Computed values

HSE06 ΔSCF on r2SCAN+rVV10 geometries gives a surface N atom (bonded to 3 Si, and to Hf of the adsorbate; 1.4 Å below the adsorbate-free surface's top heavy atom) beside intact adsorbed HfI4 on amorphous Si3N4 with 4.3 NH2 and 4.3 NH per nm² (coverage 0.86 per nm²) (remark: its lab check passed, but had no case like this; one small patch, and a learned potential made the glass; the surface is metastable, as it has a lower form; at best metastable, as a reacted form is lower) a core-level N 1s binding energy (from the vacuum level of the adsorbate-free surface, calibrated to one measured line) of 402.15 eV and a core-level N 1s binding-energy shift (relative to the substrate's own line) of 1.08 eV.